Relaxed structures from a DFT study of interstitial Li at the Lomer edge dislocation in Si (Fd-3m)

They can include metastable forms and reference structures, such as a clean host or a free molecule. Learned potentials proposed many of the starting structures, and made any amorphous part.

The defect in the dipole's cell (LiSi560, net moment 1 μB), relaxed in r2SCAN:
561
Lattice="19.118 -19.3038 -1.9265 19.1181 19.3038 1.9234 0 0 15.3992" pbc="T T T"
Si 19.2 -17.249 0
Si 21.218 -15.866 -0.002
Si 17.395 -15.836 0
Si 15.894 -11.678 -0.001
Si 19.63 -11.739 -0.001
Si 23.471 -11.735 -0.002
Si 12.125 -11.552 0
Si 25.452 -10.373 -0.002
Si 10.192 -10.289 -0.001
Si 14.05 -10.291 -0.001
Si 17.785 -10.318 -0.001
Si 21.555 -10.346 -0.002
Si 8.275 -6.47 0
Si 12.118 -6.469 -0.001
Si 15.831 -6.307 -0.001
Si 19.534 -6.195 -0.001
Si 23.394 -6.174 -0.002
Si 27.341 -6.05 -0.002
Si 31.279 -6.048 -0.002
Si 10.196 -5.237 -0.001
Si 6.491 -5.022 -0.001
Si 13.902 -5.02 -0.001
Si 17.584 -4.814 -0.001
Si 21.398 -4.806 -0.001
Si 25.287 -4.748 -0.001
Si 33.337 -4.748 -0.002
Si 29.311 -4.597 -0.002
Si 9.008 -1.244 -0.001
Si 11.39 -1.242 -0.001
Li 29.292 -1.189 0.003
Si 5.413 -0.765 0
Si 14.984 -0.764 -0.001
Si 1.542 -0.71 0
Si 18.849 -0.712 -0.001
Si 22.707 -0.678 -0.001
Si 35.911 -0.671 -0.003
Si 26.613 -0.531 -0.002
Si 31.995 -0.526 -0.003
Si 18.851 -18.592 1.924
Si 17.581 -14.482 1.926
Si 21.396 -14.496 1.924
Si 19.534 -13.105 1.924
Si 23.399 -13.137 1.923
Si 15.826 -12.991 1.924
Si 10.195 -9.009 1.925
Si 14.052 -9.007 1.924
Si 17.785 -8.982 1.924
Si 21.554 -8.957 1.924
Si 25.449 -8.938 1.924
Si 29.312 -8.932 1.924
Si 8.261 -7.745 1.924
Si 12.127 -7.744 1.924
Si 15.896 -7.62 1.924
Si 19.632 -7.562 1.924
Si 23.473 -7.572 1.924
Si 27.377 -7.491 1.925
Si 10.198 -3.991 1.924
Si 6.586 -3.72 1.924
Si 13.811 -3.719 1.924
Si 17.395 -3.458 1.923
Si 21.215 -3.438 1.924
Si 25.148 -3.351 1.92
Si 33.473 -3.35 1.919
Si 29.307 -3.149 1.945
Si 8.509 -2.476 1.924
Si 11.887 -2.477 1.924
Si 4.988 -2.098 1.925
Si 15.41 -2.097 1.923
Si 19.205 -2.053 1.924
Si 23.055 -2.023 1.925
Si 35.573 -2.02 1.924
Si 27.033 -1.893 1.93
Si 31.585 -1.892 1.93
Si 7.943 1.894 1.924
Si 12.451 1.895 1.924
Si 3.94 2.021 1.925
Si 16.446 2.025 1.924
Si 20.296 2.057 1.925
Si 24.085 2.111 1.933
Si 34.524 2.11 1.931
Si 27.616 2.486 1.942
Si 30.995 2.487 1.943
Si 10.198 3.109 1.924
Si 6.047 3.341 1.924
Si 14.345 3.343 1.924
Si 18.286 3.439 1.924
Si 22.101 3.467 1.925
Si 25.689 3.726 1.923
Si 32.922 3.728 1.923
Si 29.305 4 1.924
Si 8.259 7.48 1.925
Si 12.13 7.481 1.924
Si 16.033 7.57 1.924
Si 19.873 7.566 1.924
Si 23.608 7.625 1.923
Si 27.378 7.751 1.924
Si 10.195 8.922 1.925
Si 14.055 8.932 1.924
Si 17.95 8.958 1.924
Si 21.719 8.986 1.923
Si 25.452 9.012 1.923
Si 23.681 12.995 1.923
Si 16.113 13.132 1.924
Si 19.976 13.108 1.924
Si 18.112 14.497 1.924
Si 21.928 14.488 1.924
Si 19.2 -17.249 3.849
Si 21.218 -15.867 3.848
Si 17.392 -15.84 3.849
Si 15.894 -11.678 3.849
Si 19.63 -11.739 3.849
Si 23.471 -11.735 3.848
Si 12.125 -11.553 3.85
Si 25.452 -10.373 3.849
Si 10.192 -10.29 3.849
Si 14.05 -10.291 3.849
Si 17.785 -10.318 3.849
Si 21.555 -10.347 3.849
Si 8.275 -6.47 3.849
Si 12.118 -6.469 3.849
Si 15.831 -6.307 3.849
Si 19.535 -6.195 3.848
Si 23.397 -6.169 3.848
Si 27.343 -6.046 3.85
Si 31.278 -6.044 3.849
Si 10.196 -5.237 3.849
Si 6.491 -5.022 3.849
Si 13.902 -5.02 3.849
Si 17.584 -4.814 3.848
Si 21.399 -4.806 3.849
Si 9.008 -1.244 3.849
Si 11.39 -1.242 3.849
Si 5.413 -0.765 3.85
Si 14.984 -0.764 3.849
Si 18.849 -0.711 3.849
Si 35.905 -0.667 3.849
Si 7.549 0.544 3.849
Si 12.848 0.547 3.849
Si 3.606 0.668 3.85
Si 16.788 0.675 3.848
Si 20.654 0.716 3.849
Si 34.1 0.769 3.85
Si 10.196 4.571 3.849
Si 6.172 4.739 3.849
Si 14.217 4.74 3.849
Si 18.105 4.808 3.849
Si 33.014 5.028 3.85
Si 8.235 6.033 3.85
Si 12.157 6.035 3.849
Si 16.107 6.17 3.849
Si 19.966 6.2 3.849
Si 23.672 6.311 3.848
Si 27.385 6.475 3.849
Si 31.231 6.476 3.848
Si 17.953 10.348 3.849
Si 21.722 10.321 3.848
Si 25.455 10.296 3.848
Si 14.057 10.366 3.85
Si 19.876 11.742 3.849
Si 23.611 11.682 3.848
Si 22.119 15.844 3.849
Si 18.294 15.866 3.849
Si 20.31 17.251 3.849
Si 25.289 -4.741 3.851
Si 33.335 -4.74 3.851
Si 29.311 -4.593 3.876
Si 1.542 -0.71 3.85
Si 22.714 -0.674 3.85
Si 26.65 -0.543 3.856
Si 31.962 -0.538 3.855
Si 24.513 0.77 3.851
Si 28.114 1.24 3.856
Si 30.496 1.242 3.857
Si 21.917 4.82 3.851
Si 25.602 5.026 3.85
Si 29.308 5.244 3.851
Si 16.034 11.733 3.85
Si 12.13 11.814 3.851
Si 18.85 -18.593 5.773
Si 17.58 -14.484 5.773
Si 21.396 -14.496 5.773
Si 19.533 -13.106 5.773
Si 23.399 -13.138 5.773
Si 15.826 -12.992 5.774
Si 10.195 -9.009 5.774
Si 14.052 -9.006 5.774
Si 17.785 -8.982 5.774
Si 21.555 -8.955 5.773
Si 25.449 -8.937 5.773
Si 29.312 -8.93 5.773
Si 8.261 -7.745 5.774
Si 12.127 -7.744 5.774
Si 15.897 -7.62 5.774
Si 19.632 -7.562 5.774
Si 23.474 -7.57 5.773
Si 27.377 -7.488 5.776
Si 10.198 -3.991 5.774
Si 6.586 -3.72 5.774
Si 13.811 -3.719 5.774
Si 17.395 -3.458 5.773
Si 21.216 -3.436 5.773
Si 25.158 -3.343 5.774
Si 33.462 -3.341 5.774
Si 29.307 -3.105 5.779
Si 8.509 -2.476 5.774
Si 11.887 -2.477 5.774
Si 4.988 -2.098 5.775
Si 15.41 -2.097 5.773
Si 19.205 -2.053 5.774
Si 23.058 -2.024 5.774
Si 35.569 -2.021 5.773
Si 27.053 -1.898 5.775
Si 31.565 -1.896 5.775
Si 7.943 1.894 5.774
Si 12.451 1.895 5.774
Si 3.94 2.021 5.775
Si 16.446 2.025 5.773
Si 20.297 2.057 5.773
Si 24.09 2.103 5.775
Si 34.521 2.103 5.774
Si 27.615 2.481 5.777
Si 30.998 2.482 5.778
Si 10.198 3.109 5.774
Si 6.047 3.341 5.774
Si 14.345 3.343 5.774
Si 18.287 3.438 5.774
Si 22.106 3.463 5.774
Si 25.691 3.722 5.773
Si 32.922 3.724 5.773
Si 29.306 3.994 5.773
Si 8.259 7.48 5.775
Si 12.13 7.481 5.774
Si 16.033 7.57 5.774
Si 19.872 7.566 5.774
Si 23.609 7.624 5.773
Si 27.378 7.75 5.774
Si 10.195 8.923 5.776
Si 14.055 8.932 5.775
Si 17.95 8.958 5.774
Si 21.719 8.986 5.773
Si 25.453 9.011 5.773
Si 23.681 12.995 5.773
Si 16.109 13.137 5.774
Si 19.975 13.109 5.774
Si 18.111 14.497 5.774
Si 21.928 14.488 5.774
Si 19.2 -17.249 7.698
Si 21.218 -15.867 7.698
Si 17.391 -15.841 7.697
Si 15.894 -11.678 7.698
Si 19.631 -11.738 7.698
Si 23.471 -11.735 7.697
Si 12.125 -11.553 7.698
Si 25.452 -10.373 7.698
Si 10.192 -10.29 7.699
Si 14.05 -10.291 7.698
Si 17.785 -10.318 7.699
Si 21.555 -10.346 7.698
Si 8.275 -6.47 7.699
Si 12.118 -6.469 7.699
Si 15.831 -6.307 7.699
Si 19.535 -6.195 7.698
Si 23.397 -6.17 7.698
Si 27.347 -6.039 7.698
Si 31.273 -6.038 7.698
Si 10.196 -5.237 7.699
Si 6.491 -5.022 7.699
Si 13.902 -5.02 7.699
Si 17.584 -4.814 7.698
Si 21.399 -4.806 7.698
Si 25.289 -4.742 7.698
Si 33.334 -4.742 7.697
Si 29.31 -4.577 7.697
Si 9.008 -1.244 7.699
Si 11.39 -1.242 7.699
Si 5.413 -0.765 7.7
Si 14.984 -0.764 7.698
Si 1.541 -0.709 7.7
Si 18.849 -0.711 7.698
Si 22.714 -0.672 7.698
Si 35.904 -0.666 7.697
Si 26.653 -0.544 7.697
Si 31.96 -0.54 7.696
Si 7.549 0.544 7.699
Si 12.848 0.547 7.699
Si 3.606 0.668 7.7
Si 16.788 0.675 7.698
Si 20.654 0.715 7.698
Si 24.517 0.768 7.698
Si 34.097 0.767 7.696
Si 28.114 1.242 7.697
Si 30.497 1.244 7.698
Si 10.196 4.571 7.699
Si 6.172 4.739 7.699
Si 14.217 4.74 7.699
Si 18.106 4.807 7.698
Si 21.918 4.819 7.698
Si 25.602 5.025 7.698
Si 33.015 5.026 7.697
Si 29.308 5.241 7.697
Si 8.235 6.033 7.699
Si 12.157 6.035 7.699
Si 16.107 6.17 7.699
Si 19.967 6.2 7.698
Si 23.672 6.311 7.698
Si 27.386 6.473 7.698
Si 31.23 6.474 7.697
Si 17.951 10.35 7.699
Si 21.721 10.322 7.698
Si 25.455 10.296 7.698
Si 14.056 10.368 7.699
Si 16.033 11.735 7.699
Si 19.876 11.742 7.698
Si 23.611 11.683 7.698
Si 12.13 11.816 7.702
Si 22.119 15.844 7.698
Si 18.292 15.868 7.699
Si 20.309 17.251 7.698
Si 18.851 -18.592 9.622
Si 17.581 -14.482 9.62
Si 21.396 -14.496 9.622
Si 19.534 -13.105 9.622
Si 23.399 -13.137 9.622
Si 15.826 -12.991 9.623
Si 10.195 -9.009 9.623
Si 14.052 -9.007 9.623
Si 17.785 -8.982 9.624
Si 21.555 -8.955 9.623
Si 25.449 -8.937 9.622
Si 29.312 -8.93 9.623
Si 8.261 -7.745 9.624
Si 12.127 -7.744 9.623
Si 15.896 -7.62 9.624
Si 19.632 -7.562 9.623
Si 23.474 -7.57 9.623
Si 27.377 -7.488 9.62
Si 10.198 -3.991 9.624
Si 6.586 -3.72 9.624
Si 13.811 -3.719 9.623
Si 17.395 -3.458 9.623
Si 21.216 -3.436 9.623
Si 25.158 -3.343 9.621
Si 33.463 -3.341 9.62
Si 29.307 -3.103 9.614
Si 8.509 -2.476 9.623
Si 11.887 -2.477 9.624
Si 4.988 -2.098 9.624
Si 15.41 -2.097 9.623
Si 19.205 -2.053 9.623
Si 23.058 -2.023 9.622
Si 35.569 -2.02 9.62
Si 27.052 -1.897 9.619
Si 31.567 -1.896 9.618
Si 7.943 1.894 9.624
Si 12.451 1.895 9.624
Si 3.94 2.021 9.624
Si 16.446 2.025 9.623
Si 20.297 2.057 9.622
Si 24.09 2.103 9.62
Si 34.521 2.103 9.619
Si 27.616 2.481 9.618
Si 30.998 2.481 9.619
Si 10.198 3.109 9.624
Si 6.047 3.341 9.624
Si 14.345 3.343 9.623
Si 18.287 3.438 9.623
Si 22.106 3.463 9.622
Si 25.691 3.722 9.622
Si 32.922 3.723 9.622
Si 29.307 3.993 9.621
Si 8.259 7.48 9.624
Si 12.13 7.481 9.624
Si 16.033 7.571 9.623
Si 19.872 7.567 9.622
Si 23.608 7.625 9.622
Si 27.377 7.75 9.621
Si 10.195 8.923 9.624
Si 14.055 8.932 9.624
Si 17.949 8.959 9.623
Si 21.718 8.986 9.623
Si 25.452 9.012 9.622
Si 23.681 12.995 9.622
Si 16.109 13.137 9.624
Si 19.975 13.109 9.623
Si 18.111 14.497 9.623
Si 21.927 14.488 9.623
Si 19.2 -17.249 11.547
Si 21.218 -15.866 11.547
Si 17.395 -15.836 11.546
Si 15.894 -11.678 11.548
Si 19.63 -11.739 11.547
Si 23.471 -11.735 11.547
Si 12.125 -11.553 11.548
Si 25.452 -10.373 11.547
Si 10.192 -10.289 11.549
Si 14.05 -10.291 11.548
Si 17.785 -10.318 11.548
Si 21.555 -10.347 11.547
Si 8.275 -6.47 11.549
Si 12.118 -6.469 11.548
Si 15.831 -6.307 11.548
Si 19.535 -6.195 11.548
Si 23.397 -6.169 11.548
Si 27.342 -6.045 11.546
Si 31.279 -6.044 11.546
Si 10.196 -5.237 11.549
Si 6.491 -5.022 11.549
Si 13.902 -5.02 11.548
Si 17.584 -4.814 11.548
Si 21.399 -4.805 11.547
Si 25.289 -4.74 11.546
Si 33.335 -4.739 11.545
Si 29.311 -4.592 11.517
Si 9.008 -1.244 11.548
Si 11.39 -1.242 11.549
Si 5.413 -0.766 11.549
Si 14.984 -0.764 11.548
Si 1.542 -0.71 11.549
Si 18.849 -0.711 11.548
Si 22.713 -0.674 11.546
Si 35.906 -0.667 11.544
Si 26.65 -0.543 11.539
Si 31.962 -0.539 11.538
Si 7.549 0.544 11.549
Si 12.848 0.547 11.548
Si 3.606 0.668 11.549
Si 16.788 0.675 11.547
Si 20.653 0.716 11.547
Si 24.513 0.77 11.544
Si 34.1 0.768 11.543
Si 28.115 1.24 11.538
Si 30.496 1.242 11.539
Si 10.196 4.571 11.549
Si 6.172 4.739 11.549
Si 14.217 4.74 11.548
Si 18.105 4.808 11.547
Si 21.916 4.82 11.545
Si 25.602 5.026 11.545
Si 33.014 5.028 11.545
Si 29.308 5.245 11.543
Si 8.235 6.033 11.549
Si 12.157 6.035 11.548
Si 16.107 6.17 11.548
Si 19.966 6.201 11.547
Si 23.672 6.312 11.547
Si 27.385 6.475 11.547
Si 31.231 6.477 11.546
Si 17.951 10.35 11.549
Si 21.721 10.322 11.547
Si 25.455 10.296 11.547
Si 14.056 10.367 11.548
Si 16.033 11.735 11.549
Si 19.876 11.742 11.548
Si 23.611 11.683 11.547
Si 12.131 11.816 11.546
Si 22.119 15.844 11.548
Si 18.292 15.868 11.548
Si 20.309 17.251 11.548
Si 29.307 -3.149 13.45
Si 18.853 -18.59 13.473
Si 17.58 -14.482 13.473
Si 21.396 -14.496 13.473
Si 19.534 -13.105 13.473
Si 23.399 -13.137 13.472
Si 15.826 -12.99 13.473
Si 10.195 -9.009 13.474
Si 14.052 -9.006 13.473
Si 17.785 -8.982 13.473
Si 21.554 -8.957 13.472
Si 25.449 -8.938 13.472
Si 29.312 -8.932 13.472
Si 8.261 -7.745 13.474
Si 12.127 -7.744 13.473
Si 15.896 -7.62 13.473
Si 19.632 -7.562 13.473
Si 23.473 -7.572 13.472
Si 27.377 -7.491 13.471
Si 10.198 -3.991 13.473
Si 6.586 -3.721 13.474
Si 13.811 -3.719 13.473
Si 17.395 -3.458 13.473
Si 21.215 -3.437 13.473
Si 25.148 -3.35 13.477
Si 33.472 -3.35 13.477
Si 8.509 -2.476 13.473
Si 11.887 -2.477 13.474
Si 4.988 -2.098 13.474
Si 15.41 -2.097 13.473
Si 19.205 -2.053 13.473
Si 23.055 -2.023 13.472
Si 35.573 -2.02 13.47
Si 27.034 -1.893 13.465
Si 31.586 -1.891 13.465
Si 7.943 1.894 13.474
Si 12.451 1.895 13.473
Si 3.94 2.021 13.474
Si 16.446 2.025 13.473
Si 20.296 2.057 13.472
Si 24.085 2.111 13.462
Si 34.525 2.11 13.461
Si 27.616 2.488 13.45
Si 30.996 2.488 13.452
Si 10.198 3.109 13.473
Si 6.047 3.341 13.474
Si 14.345 3.343 13.473
Si 18.286 3.439 13.473
Si 22.101 3.468 13.471
Si 25.689 3.727 13.471
Si 32.923 3.728 13.471
Si 29.306 4.001 13.47
Si 8.259 7.48 13.474
Si 12.13 7.481 13.473
Si 16.033 7.57 13.473
Si 19.873 7.566 13.472
Si 23.608 7.625 13.472
Si 27.378 7.751 13.472
Si 10.195 8.923 13.473
Si 14.055 8.932 13.473
Si 17.95 8.958 13.473
Si 21.719 8.986 13.472
Si 25.452 9.012 13.472
Si 23.681 12.995 13.472
Si 16.109 13.137 13.474
Si 19.975 13.109 13.473
Si 18.111 14.498 13.472
Si 21.928 14.488 13.473
Si 7.549 0.544 15.399
Si 12.848 0.547 15.398
Si 3.606 0.668 15.399
Si 16.787 0.675 15.398
Si 20.651 0.718 15.398
Si 24.483 0.792 15.397
Si 34.127 0.789 15.396
Si 28.091 1.28 15.395
Si 30.516 1.282 15.397
Si 10.196 4.571 15.398
Si 6.172 4.739 15.399
Si 14.217 4.74 15.398
Si 18.106 4.807 15.398
Si 21.917 4.82 15.398
Si 25.602 5.027 15.397
Si 33.013 5.028 15.397
Si 29.308 5.244 15.397
Si 8.235 6.033 15.399
Si 12.157 6.035 15.398
Si 16.107 6.17 15.398
Si 19.966 6.2 15.398
Si 23.672 6.312 15.397
Si 27.385 6.476 15.397
Si 31.23 6.477 15.397
Si 17.953 10.348 15.398
Si 21.722 10.321 15.397
Si 25.455 10.296 15.397
Si 14.057 10.366 15.398
Si 16.034 11.733 15.397
Si 19.876 11.742 15.398
Si 23.611 11.683 15.397
Si 12.13 11.814 15.397
Si 22.119 15.844 15.398
Si 18.294 15.866 15.398
Si 20.31 17.251 15.398
